## LiSc2NbN4 [Fmm2], neutral N vacancy (next to 2 Li, 2 Nb and 2 Sc), 32-atom cell, from the pure elements
HSE06 results
remark: doubtful: it includes the strain energy of another functional's geometry
E<sub>form</sub>: 2.67 eV